{"compound": "Al2CuNi", "space_group": "P4/mmm", "method": "r2SCAN", "remark": "without LO-TO splitting", "highest zone-center phonon frequency [cm⁻¹]": 361}
{"compound": "ordered AlSe0.5S0.5", "space_group": "Pmn21", "system": "+1% strain along the [001] axis, no transverse cell relaxation", "method": "SCAN", "calculated band gap [eV]": 2.0}